Simulation summary

normal Al–O bond near the Al2O3/In0.5Ga0.5As interface on the As-terminated (001) face, 1.0 Å into the amorphous Al2O3 from interface 1, the upper As-terminated (001) face of In0.5Ga0.5As against Al2O3, total charge 0, reaction: Al-O + NH3 → Al-NH2 + H-O / HISS (remark: one path at one site in one model; the bonds that change differ from those named; an end point may not be fully relaxed; not checked against measurements) / energy of the initial state with respect to the neutral site plus free NH3 -0.46 eV / transition-state energy, ETS, with the bare neutral site and NH3 in the gas phase as the energy zero 2.54 eV
regular Si–O bond near the SiO2/Si0.5Ge0.5(001) interface, with the Si0.5Ge0.5 strained to Si, 0.6 Å into the Si0.5Ge0.5 from interface 1, total charge 0, reaction: Si-O + NH3 → Si-NH2 + H-O / RPBE (remark: one path at one site in one model; the bonds that change differ from those named; not checked against measurements) / energy of the initial state with respect to the neutral site plus free NH3 1.15 eV / EFS relative to neutral site + NH3(g) 2.65 eV